[r2SCAN meta-GGA] BeAl2GeN4 (space group No. 31): energy of formation = -1.18 eV per atom
[r2SCAN+rVV10] Ge3SiS8 (space group No. 115), (001) facet: surface energy = 0.15 J/m²
[r2SCAN+rVV10] LiBe2GaSe4 (space group No. 82): shear modulus = 36 GPa, Young's modulus = 90 GPa
[r2SCAN+rVV10] CoZn2Sn (space group P42/mnm): net moment = 0.00 μB per atom
[r2SCAN meta-GGA] V2Cr2SiB6 (space group No. 65): energy of formation = -0.57 eV per atom
[HSE06 hybrid DFT] Cu3PSe3S (space group Cm): calculated band gap = 1.48 eV
[r2SCAN meta-GGA] KNa2PO4 (space group No. 31): density = 2.62 g/cm³, energy above competing phases = 8 meV/atom, cohesive energy = 4.59 eV/atom
[r2SCAN meta-GGA] Zr4BeB7 (space group No. 35): volume = 10.6 Å³ per atom
[linear response in r2SCAN] L12 zirconium trialuminide, spin-orbit: if heavy: electron-phonon coupling λ = 0.40
[r2SCAN meta-GGA] MoGaAl4 (space group P6322): shear modulus = 99 GPa, Young's modulus = 236 GPa
[r2SCAN+U] VO2F (vanadium dioxide fluoride) (space group No. 55): shear modulus = 20 GPa, Young's modulus = 48 GPa
[r2SCAN meta-GGA] BiSn2O6 (space group No. 136): density = 7.62 g/cm³, energy above competing phases = 83 meV/atom, cohesive energy = 4.41 eV/atom, states at Fermi level = 0.24 per eV per atom